r2SCAN+rVV10//rev-vdW-DF2 predicts that Ni(CO)4_ad → Ni(CO)3_ad + CO_ad on H-precovered NiSi2(111) (Si-term., 5.2 H_ad/nm²) (in-plane cell area 1.15 nm²) (remark: the same calculation in rev-vdW-DF2 missed its lab check on clean surfaces' barriers) has a ΔE_a,app (covered − clean), with gas-phase reference states of -0.15 eV. RPBE//rev-vdW-DF2 gives SiH3N(CH3)2(ads) → N(CH3)2(ads) + SiH3(ads) on Si-terminated TiSi2(111) (C54 phase) precovered with 8.8×10¹⁴ Si atoms/cm² (in-plane cell area 1.36 nm²) (remark: the reactant is unbound in this method, so this means little) a transition-state energy relative to the adsorbed reactant of 0.65 eV. transition-state theory with Eckart tunneling on PW6B95-D3(BJ)//ωB97X-D3(BJ) predicts that the gas-phase reaction Pt(OH)F5 + H2O → Pt(OH)2F4 + HF (remark: the same calculation in ωB97M-V missed its lab check on rates; strong spin-orbit coupling is left out) has a log₁₀ of the second-order rate constant (cm³ molecule⁻¹ s⁻¹) in the infinite-pressure limit at 100 °C of -19.0, a log₁₀ of the second-order rate constant (cm³ molecule⁻¹ s⁻¹) in the infinite-pressure limit at 200 °C of -17.6, a log₁₀ of the second-order rate constant (cm³ molecule⁻¹ s⁻¹) in the infinite-pressure limit at 300 °C of -16.6 and a log₁₀ of the second-order rate constant (cm³ molecule⁻¹ s⁻¹) in the infinite-pressure limit at 400 °C of -16.0. PBE0-D3(BJ)//ωB97X-D3(BJ) gives the gas-phase ion-pair formation e⁻ + Cu(hfac)2 → Cu(hfac)⁺ + hfac⁻ + e⁻ (hfac: hexafluoroacetylacetonato) (remark: not checked against measurements) a minimum energy thermochemically required for the reaction at 0 K of 7.98 eV. r2SCAN ΔSCF gives a Ga atom (neighbours O at 1.85, 1.92 and 1.96 Å; H at 1.54 Å; nearest metal Ga at 2.91 Å; 1.54 Å from the defect) at interstitial H (charge -1; as H on metal; nearest metals Ga at 1.5 Å, Zn at 2.8 Å, Zn at 2.9 Å, Ga at 3.1 Å and Ga at 3.2 Å) in non-crystalline Ga-Zn oxide of metal composition Ga:Zn = 1:1 (remark: not checked against measurements; a learned potential made the glass; usually not the lowest form at this charge; without the cell's charged background, about 0.2 eV higher per unit of positive charge) a Ga 2p core-level binding energy shift relative to the Ga average in the defect-free film of -0.47 eV. r²SCAN gives a Ga atom (neighbours O at 1.82, 1.86 and 1.87 Å; nearest metal Zn at 2.97 Å; 1.9 Å from the defect) with the most spin in its sphere at an O vacancy holding one H (charge 0; as H on metal; the missing O was bonded to 1 In, 2 Ga and 1 Zn; nearest metals Ga at 1.9 Å, Zn at 2.1 Å, Ga at 2.5 Å, In at 2.7 Å and Ga at 3.3 Å) in amorphous InGaZnO_x (In/Ga/Zn molar ratio 2/3/1) (remark: a learned potential made the glass; it may ionize in a larger cell; this form is never the stable one in HSE06) a s contribution to the local spin moment in the PAW sphere of 0.077 electrons, a p-orbital spin population in the atom's PAW sphere of 0.065 electrons and a d contribution to the atomic spin moment inside the PAW sphere of 0.014 electrons. HSE06+D3(BJ) gives an N vacancy near the interface of h-BN on monolayer WSe2 (1.9 Å into the h-BN from interface 1, at a site bonded to 3 B) (remark: one site in one model) a net spin magnetic moment in charge state -1 of 0.00 μ_B, a shortest B···B separation across the vacancy, charge state -1 of 2.06 Å and a largest local magnetic moment by Hirshfeld analysis, on B, charge state -1 of -0.10 μ_B. PBEsol gives Ga/P-codoped Hf0.5Zr0.5O2 in the antipolar Pbca phase, 3.12 cation% Ga and 3.12 cation% P (cell and ions relaxed to zero stress, single Hf15Zr15GaPO64 SQS cell) (remark: not checked against measurements) a relative energy (polar Pca2_1 phase = 0) of 1.8 meV per formula unit. r²SCAN gives F on O's site in amorphous In-Ga-Zn oxide (In:Ga:Zn = 1:3:2) (at an O site originally bonded to Ga at 1.89 Å, Zn at 1.99 Å, Zn at 1.99 Å, Zn at 2.00 Å, Fermi level at the conduction band minimum, against ½F2 and ½O2) (remark: a learned potential made the glass; not checked against measurements; one site in one model) a charged-state formation energy (q = +1) of -0.95 eV. optB86b-vdW on r2SCAN geometries predicts that Cr diffusing by the vacancy mechanism in cubic Ni3Si in #221 (on the Ni sublattice, in a pair with one Ni vacancy) (remark: the same calculation in r2SCAN missed its lab check; an upper bound) has a diffusion activation energy at constant vacancy concentration of 0.92 eV. LAK ΔSCF on r2SCAN geometries gives an added O atom (bonded to 3 Zr at 2.08 to 2.10 Å; 4.3 Å into the monoclinic ZrO2(010) from the electrode's outer plane) at interstitial O (4.3 Å into the monoclinic ZrO2(010) from the electrode's outer plane) in a stack of monoclinic ZrO2(010) sandwiched between TiN(001) electrodes with an excess of 5.5 O atoms/nm² (remark: atoms' shifts narrowly missed their lab check; one small model of the interface; includes a wider rearrangement of the stack; the oxide's binding energies are probably too high) an O 1s BE (vs. E_F, calibrated to one measured line) of 530.46 eV. LAK on r2SCAN geometries gives an O atom (bonded to 3 In and 1 Zn; 3.19 Å from the defect) at an O vacancy with one H 2.2 Å away (charge -1; as H on metal; the missing O was bonded to 2 Ga and 1 Zn; the metals nearest to the vacant site are Ga at 1.6 Å, Zn at 1.7 Å, Ga at 2.7 Å, Zn at 3.1 Å and Zn at 3.2 Å) in amorphous InGaZnO_x (In/Ga/Zn molar ratio 1/1/2) (remark: such values missed their lab check; a learned potential made the glass; metals trap two of the electrons, and in HSE06 such forms are almost never as stable as charge +1; includes a lasting rearrangement of the glass) a C_Q (e²qQ/h) of ¹⁷O of 1.73 MHz. HSE06 on r2SCAN geometries gives substitutional Fe on the Al site at a perfect basal ⟨a⟩ screw dislocation in hexagonal AlN in #186 (Burgers vector 1/3⟨11-20⟩, line along ⟨11-20⟩, core structure: shuffle set, in the middle of a six-membered ring, one defect per 12.4 Å of line) (remark: not checked against measurements) a ground-state charge of the core-segregated defect with E_F at the middle of the band gap of -1 e, a most stable charge state in the bulk with the Fermi level at mid-gap of 0.00 e, a charge transition level ε(+1/0) at the dislocation core, relative to the bulk VBM of 0.90 eV, a charge transition level ε(0/-1) at the dislocation core, relative to the bulk VBM of 2.64 eV, a charge transition level ε(-1/-2) at the dislocation core, relative to the bulk VBM of 5.19 eV and a bulk defect level (+1/0) above E_v of 0.42 eV. HSE06 on r2SCAN+rVV10 geometries predicts that a superlattice of alternating (111) layers of perovskite BaTiO3 and CaTiO3 (3/1 cation-layer stacking, stress-free) (remark: not checked against measurements) has an energy of formation from the perovskites, 0.75 BaTiO3 + 0.25 CaTiO3 of 108.7 meV per formula unit. LAK on r2SCAN+rVV10 geometries gives hexagonal 2H-WS2 (P63/mmc) with S sites 2.08% occupied by I (7.7×10²⁰ dopants/cm³) (bulk layered host at its undoped r2SCAN+rVV10 lattice constants, regularly spaced neutral dopants, without spin-orbit effects) (remark: not checked against measurements; its carriers are neither clearly free nor bound) a calculated change in E_g with doping (host-like valence edge to host-like conduction edge) of -0.078 eV. r2SCAN+rVV10 gives the reaction Cl* + H* → HCl(g) (recombinative desorption) at two top atoms that face each other across a trough (Si-Cl and Si-H) on otherwise H-saturated Si(110) (A = 1.25 nm² per surface cell) a R(Cl-H) in the transition-state geometry, new bond of 1.38 Å, a transition-state interatomic distance of the Si–H bond broken in the reaction of 2.05 Å, a transition-state interatomic distance of the Si–Cl bond broken in the reaction of 3.17 Å and a lower bound on the imaginary frequency of the transition state of 350 1/cm.